Calculated properties

ordered Cd0.5Zn0.5Te (P3m1, trigonal) by r²SCAN+rVV10 -> ⟨q_Bader⟩(Cd) 0.59 e, ⟨q_Bader⟩(Zn) 0.62 e, ⟨q_Bader⟩(Te) -0.60 e
Zr6FeSb2 (P-62m, hexagonal) by r2SCAN -> volume per atom 21.5 Å³ per atom